Calculated properties

crystal  theory  specific interfacial energy [J/m2]
Fe₂As contact on ZnO(0001̄)  DFT-r2SCAN  1.26
Hf₂Ni contact on Ga₂AsSb(001)  DFT-r2SCAN  0.00
Ti₂Cu₃ contact on InGaAs₂(110)  DFT-r2SCAN  0.07
Nb6C5 on InGaAs2(001)  DFT-r2SCAN  1.41
Sc₅Si₃ contact on F-terminated diamond(111)  DFT-r2SCAN  -5.12
CrSi on 3C-SiC(110)  DFT-r2SCAN  2.07
IrSn₂ contact on InP(001)  DFT-r2SCAN  0.90
Yb contact on CdS(101̄0)  DFT-r2SCAN  -4.25